Within revTPSS, TiSiC2 [P3m1] (under +2% of biaxial strain in the (0001) plane (on the ordered crystal's own axes)) is found to have a calculated max. energy gap near EF of 1.154 eV and a calculated HOMO-LUMO gap of 1.154 eV.